How well do first-principles methods describe LiCoO2 (P63mc)?

### Lattice constant c
| source | value | notes |
|---|---|---|
| PBE | 9.508 Å | calculated |
| lab | 9.52 Å | O2 |

### Lattice constant a
| source | value | notes |
|---|---|---|
| PBE | 2.836 Å | calculated |
| lab | 2.806 Å | O2 |